DFT results

compound & symmetry & functional & result \\
\hline
monoclinic In$_{2}$Se$_{3}$ & Cc & r2SCAN+rVV10 & In a-axis RMS displacement at 298 K 0.128 Å; root-mean-square displacement of indium atoms along b at 298 K 0.129 Å; In c-axis RMS displacement at 298 K 0.123 Å; Se a-axis RMS displacement at 298 K 0.127 Å; root-mean-square displacement of selenium atoms along b at 298 K 0.128 Å; Se c-axis RMS displacement at 298 K 0.137 Å \\
tetragonal AgCd$_{2}$AlO$_{4}$ & I-42m & DFT-r2SCAN & O c-axis RMS displacement at 298 K 0.126 Å; r.m.s. amplitude of thermal vibration of O transverse to the c-axis at T = 298 K 0.109 Å \\